crystal	case	theory	remark	nearest-neighbour I_ads–Ni_surf distance [angstrom]	nearest-neighbour I_ads–Al_surf distance [angstrom]
extra I atom on NiAl(110) (Al/Ni termination) at a pre-existing I coverage of 7.5 nm⁻²	0.94 nm² cell	rev-vdW-DF2	the layer rearranges into a higher form than its reference, and a lower one may exist	2.60	2.86